Simulation summary

According to DFT (r2SCAN), TiPtSi in Pnma (remark: without LO-TO splitting) has a highest-frequency Γ mode without LO–TO splitting of 449 cm⁻¹.
According to r2SCAN with spin–orbit coupling, electrons in LiNbO3-type ZnTiO3 in R3c has a max. power factor/τ (T = 300 K) of 43 ×10¹⁰ W/(m K² s), a max. power factor/τ (T = 600 K) of 47 ×10¹⁰ W/(m K² s) and a max. power factor/τ (T = 900 K) of 44 ×10¹⁰ W/(m K² s).
At the DFT (r2SCAN) level, CaBiO3 in R3 (at 600 K) shows a frequency at which the normalised accumulated lattice thermal conductivity reaches 50% of 47 cm⁻¹ and a frequency at which the normalised accumulated lattice thermal conductivity reaches 90% of 111 cm⁻¹.
According to DFT (r2SCAN), TiCaO3 in P21/c, #14 has a root-mean-square displacement of Ca along one axis at 0 K of 0.049 Å, a root-mean-square displacement of Ti along one axis at 0 K of 0.039 Å and a root-mean-square displacement of O along one axis at 0 K of 0.058 Å.